| compound | symmetry | system | theory | result | measured |
|---|---|---|---|---|---|
| Tl2GeSe3 | P-1 | - | hybrid DFT (HSE06) | calculated direct band gap 1.96 eV; calculated band gap with SOC 1.70 eV | band gap = 1.7 eV (triclinic) |
| MgSO3 | R-3 | - | DFT (r2SCAN) | magnetic moment per atom 0.00 μB per atom | - |
| TmAgW2O8 | P2/c | - | hybrid DFT (HSE06) | formation energy -2.27 eV/atom | - |
| ScHf3 | P63/mmc | no spin | DFT (r2SCAN) | cell volume per atom 22.5 A^3/atom | - |
| (010) RbCu2VS4 surface | Ama2 | - | DFT (r2SCAN) | surface energy σ 0.15 J/m² | - |
| La8Te2S2I5 | P-3m1 | (0001) surface | r²SCAN+rVV10 | E_vac − EF 3.95 eV | - |
| Y2AlTe | Cmcm | - | r²SCAN+rVV10 | compression modulus 67 GPa | - |
| chalcopyrite BeGeAs2 | - | - | DFT (r2SCAN) | crystal density 4.85 g/cm3; formation energy with respect to competing phases -65 meV/atom; E_coh 3.59 eV/atom | - |
| (130) La2Au5Ge3 surface | Ibam | - | DFT (r2SCAN) | E_vac − EF 4.14 eV | - |
| (102) FeB-type thorium monosilicide surface | - | - | DFT (r2SCAN) | E_vac − EF 3.48 eV | - |
| Sc17OsMo3O36 | P1 | - | r²SCANh | crystal density 4.72 g/cm3; formation energy with respect to competing phases 39 meV/atom | - |
| NiV2O6 | C2/c | neutral V vacancy | r²SCAN+U | change in total supercell magnetisation on introducing a vacancy -1 μB | - |